Simulation summary

1. Rh4Ni (I4/m): PBEsol (remark: without LO-TO splitting) highest Γ-point phonon frequency 238 cm-1
2. NaLiBe₂Sb₂ (P3̄m1), +3.6% uniaxial strain along [11-20]: HSE06 (remark: without LO-TO splitting) highest Γ-point phonon frequency 484 cm-1
3. Sr₂SI₂ (R3̄m): r²SCAN+D3(BJ) (remark: without LO-TO splitting) highest Γ-point phonon frequency 222 cm-1
4. Cd₄SnSb (P4/mmm): MACE-MPA-0 (machine-learned potential) (remark: without LO-TO splitting) highest Γ-point phonon frequency 108 cm-1